Calculated properties

## hexagonal Al₂SeS (P6₃mc, #186)
r2SCAN+rVV10 results
conduction-band effective mass: 0.50 m_0

## Sc4InN5 (I4/m)
DFT (PBE) results
conduction-band effective mass: 0.56 m_0

## 4H-cadmium iodide (P6₃mc, #186), freestanding sheet, 2 layers
r2SCAN+D3(BJ) results
conduction-band effective mass: 0.46 m_0

## orthorhombic TlSrI₃ (Cmcm, #63)
DFT (PBEsol) results
conduction-band effective mass: 0.48 m_0

## monoclinic Zn₄S₂SeTe (Cm, #8)
DFT (PBE) results
conduction-band effective mass: 0.12 m_0

## orthorhombic K₂BiSbF₁₂ (Cmmm, #65)
DFT (PBEsol) results
conduction-band effective mass: 2.01 m_0

## Sn4S5Se3 (Pm)
PBE+D3(BJ) results
remark: doubtful
conduction-band effective mass: 0.34 m_0

## triclinic HfPbGeSiO₈ (P1̄, #2)
DFT (r2SCAN) results
conduction-band effective mass: 0.37 m_0

## monoclinic In₄TeSeS₂ (Cm, #8)
r2SCAN+D3(BJ) results
conduction-band effective mass: 0.16 m_0

## monoclinic HfZrCl₈ (P2, #3)
optB88-vdW results
remark: doubtful
conduction-band effective mass: 5.67 m_0

## rhombohedral ScAlSb₂ (R3m, #160)
SCAN results
conduction-band effective mass: 0.65 m_0

## monoclinic Cd₃Se₂S (Cc, #9)
DFT (r2SCAN) results
conduction-band effective mass: 0.11 m_0

## orthorhombic Al₄P₃As (Amm2, #38)
PBE+D3 results
conduction-band effective mass: 0.31 m_0

## monoclinic AsPTe₃ (C2/m, #12)
DFT (r2SCAN) results
conduction-band effective mass: 0.13 m_0

## Al4As3P (P-43m)
PBEsol+D3 results
conduction-band effective mass: 0.29 m_0

## rhombohedral GeBiSbTe₄ (R3m, #160)
DFT (PBEsol) results
remark: doubtful
conduction-band effective mass: 0.13 m_0